NiV₃(PO₄)₆ in P1 was studied in r2SCAN+U, where its net magnetization equals 0.0 Bohr magnetons per atom. Within r2SCAN+rVV10, C₆H₁₆Br₄N₂Pb in P2₁/c is found to have a principal EFG component V_zz at the N site of 1.86 ×10²¹ V/m², a N-site field-gradient asymmetry parameter of 0.29, an unsigned quadrupole coupling constant (QCC) of N of 0.921 MHz, a highest-frequency N NQR line of 0.756 MHz, a principal EFG component V_zz at the Pb site of -7.02 ×10²¹ V/m² and a Pb-site field-gradient asymmetry parameter of 0.60. Fr2AuO2 in I4/mmm was studied in r2SCAN+rVV10, where its mean Bader basin volume V_Bader of Fr equals 38.6 Å³, its mean Bader basin volume V_Bader of Au equals 30.7 Å³ and its mean Bader basin volume V_Bader of O equals 16.3 Å³. YPd2Au6 in C2/m was studied in r²SCAN, where its partial DOS of Y 4d states at E_F per eV and Y atom equals 0.40, its partial DOS of Pd 4d states at E_F per eV and Pd atom equals 0.17 and its partial DOS of Au 5d states at E_F per eV and Au atom equals 0.066.